First-principles data

| Crystal | Space group | Case | Functional | Electronic density of states near the Fermi level (within about 0.4 eV) [states/eV per atom] |
|---|---|---|---|---|
| HfZr6In | P4/mmm, no. 123 | neutral hafnium interstitial (Hf(i)), 32-atom cell | PBEsol | 1.117 |